Computed values

TaS2, ultrathin sheet, bilayer, 180° twist, S on top of Ta
functional: rev-vdW-DF2
workfunction: 6.13 eV